amorphous phase of InGaZnO₄ (270 K/ps quench), O atom (bonded to 1 In and 3 Zn; to 1 In and 2 Zn without the defect; 3.32 Å from the defect) at an O vacancy (charge 0; the missing O was bonded to 2 In and 1 Ga; nearest metals In at 1.0 Å, In at 2.2 Å, Ga at 2.9 Å, Ga at 3.4 Å and Zn at 3.7 Å) by LAK on r²SCAN geometries (remark: such values missed their lab check; a learned potential made the glass; the structure isn't a minimum in HSE06) → ¹⁷O quadrupolar coupling constant C_Q 1.29 MHz